{"formula": "lithium manganese oxide (LiMn2O4)", "sg": "P41, no. 76", "xc": "r2SCAN+U", "site magnetic moment (max.) [Bohr magnetons]": 3.33, "μ_0M_s [T]": 0.00, "energetic preference for ferromagnetism over the lowest-lying alternative ordering [meV per magnetic atom]": -13.8}
{"formula": "Mg3NiO4", "sg": "Pm-3m", "xc": "DFT (r2SCAN)", "site magnetic moment (max.) [Bohr magnetons]": 1.55, "μ_0M_s [T]": 0.00, "energetic preference for ferromagnetism over the lowest-lying alternative ordering [meV per magnetic atom]": -211.5}
{"formula": "Sr3Cu2O4", "sg": "Cmcm, no. 63", "xc": "DFT (r2SCAN)", "site magnetic moment (max.) [Bohr magnetons]": 0.47, "energetic preference for ferromagnetism over the lowest-lying alternative ordering [meV per magnetic atom]": -74}
{"formula": "LiTi2Co2Rh4Sn3", "sg": "P-3m1", "xc": "DFT (r2SCAN)", "site magnetic moment (max.) [Bohr magnetons]": 1.47, "μ_0M_s [T]": 0.00, "magnitude of the spin polarisation of the Fermi-level density of states [%]": 0.00, "energetic preference for ferromagnetism over the lowest-lying alternative ordering [meV per magnetic atom]": -6}
{"formula": "TaMoMn4Al2", "sg": "P4/mmm, no. 123", "xc": "DFT (PBEsol)", "site magnetic moment (max.) [Bohr magnetons]": 0.86, "μ_0M_s [T]": 0.34, "magnitude of the spin polarisation of the Fermi-level density of states [%]": 93, "energetic preference for ferromagnetism over the lowest-lying alternative ordering [meV per magnetic atom]": 39}
{"formula": "Co3PdAs2", "sg": "P4mm, no. 99", "xc": "DFT (r2SCAN)", "site magnetic moment (max.) [Bohr magnetons]": 1.63, "μ_0M_s [T]": 0.00, "magnitude of the spin polarisation of the Fermi-level density of states [%]": 0.00, "energetic preference for ferromagnetism over the lowest-lying alternative ordering [meV per magnetic atom]": -70}
{"formula": "ThHf2Fe9", "sg": "R3m, no. 160", "xc": "DFT (r2SCAN)", "site magnetic moment (max.) [Bohr magnetons]": 3.12, "μ_0M_s [T]": 1.29, "magnitude of the spin polarisation of the Fermi-level density of states [%]": 33, "energetic preference for ferromagnetism over the lowest-lying alternative ordering [meV per magnetic atom]": 32}
{"formula": "NaNi3O6", "sg": "C2/m", "xc": "r2SCAN+U+rVV10", "remark": "the magnetic order is undecided", "site magnetic moment (max.) [Bohr magnetons]": 0.92, "μ_0M_s [T]": 0.10, "energetic preference for ferromagnetism over the lowest-lying alternative ordering [meV per magnetic atom]": -0.1}
{"formula": "V2MoO5", "sg": "P21/c, no. 14", "xc": "r2SCAN+U", "remark": "the magnetic order is undecided", "site magnetic moment (max.) [Bohr magnetons]": 1.53, "μ_0M_s [T]": 0.82, "magnitude of the spin polarisation of the Fermi-level density of states [%]": 100, "energetic preference for ferromagnetism over the lowest-lying alternative ordering [meV per magnetic atom]": 0.0}
{"formula": "Fe2PdS4", "sg": "P4122", "xc": "r2SCAN+rVV10", "site magnetic moment (max.) [Bohr magnetons]": 3.41, "μ_0M_s [T]": 0.09, "magnitude of the spin polarisation of the Fermi-level density of states [%]": 18, "energetic preference for ferromagnetism over the lowest-lying alternative ordering [meV per magnetic atom]": -234}
{"formula": "Fe2NF3", "sg": "P21/c, no. 14", "xc": "r2SCAN+U", "site magnetic moment (max.) [Bohr magnetons]": 3.65, "μ_0M_s [T]": 0.00, "energetic preference for ferromagnetism over the lowest-lying alternative ordering [meV per magnetic atom]": -322}
{"formula": "Mo10O27", "sg": "P2/m, no. 10", "xc": "r2SCAN+U", "site magnetic moment (max.) [Bohr magnetons]": 1.12, "μ_0M_s [T]": 0.01, "magnitude of the spin polarisation of the Fermi-level density of states [%]": 2, "energetic preference for ferromagnetism over the lowest-lying alternative ordering [meV per magnetic atom]": -119.5}
{"formula": "ZnMnO2", "sg": "I-42d", "xc": "r2SCAN+U", "site magnetic moment (max.) [Bohr magnetons]": 4.01, "μ_0M_s [T]": 0.00, "energetic preference for ferromagnetism over the lowest-lying alternative ordering [meV per magnetic atom]": -99.9}
{"formula": "iron(III) fluoride (FeF3)", "sg": "C2/m, no. 12", "expt.": "FeF3 (R-3c): saturation magnetisation 0.004 T (300 K, weak ferromagnetic moment); FeF3 (pyrochlore, Fd-3m): ordered moment 3.32 μB (for Fe, neutron diffraction)", "xc": "r2SCAN+U", "site magnetic moment (max.) [Bohr magnetons]": 4.08, "μ_0M_s [T]": 0.00, "energetic preference for ferromagnetism over the lowest-lying alternative ordering [meV per magnetic atom]": -76}
{"formula": "Ca2LaAgFe4O12", "sg": "R32", "xc": "DFT (r2SCAN)", "remark": "the magnetic order is undecided", "site magnetic moment (max.) [Bohr magnetons]": 3.18, "μ_0M_s [T]": 0.85, "magnitude of the spin polarisation of the Fermi-level density of states [%]": 15, "energetic preference for ferromagnetism over the lowest-lying alternative ordering [meV per magnetic atom]": 0.6}
{"formula": "Sc4B3Bi", "sg": "Cmme, no. 67", "xc": "DFT (r2SCAN)", "site magnetic moment (max.) [Bohr magnetons]": 0.80, "μ_0M_s [T]": 0.00, "magnitude of the spin polarisation of the Fermi-level density of states [%]": 1, "energetic preference for ferromagnetism over the lowest-lying alternative ordering [meV per magnetic atom]": -82}